DFT results

TaNbSe2Te2 in P3m1 by optB88-vdW -> volume 25.8 Å³ per atom
Mg2AuIn in Pmm2, under biaxial strain of -1% in the (010) plane by PBE -> volume 20.9 Å³ per atom
Mg2ZnS3 in P3m1 by MACE-MPA-0 (machine-learned potential) -> volume 22.2 Å³ per atom
PbIrPAs in P3m1 by WC -> volume 23.7 Å³ per atom
titanium orthosilicate in F-43m by AM05 -> bulk modulus 116 GPa
In3PAsSb in P3m1 by PET-MAD-S 1.6 (machine-learned potential) (remark: without LO-TO splitting) -> top optical phonon 301 cm⁻¹
CuGaW2O8 in P2, +2.25% shear, axes [001] and [010] by LDA+U -> calculated smallest direct gap 0.945 eV
MgZn2-type Be2Cr by RPBE (remark: doubtful) -> density of states within about 0.4 eV of the Fermi level 0.378 states/eV per atom